Computed values

Within DFT-LDA, Ba₃CaS₄ (Pmma) (remark: doubtful: it includes the strain energy of another functional's geometry) is found to have a ΔHf of -2.2 eV atom⁻¹.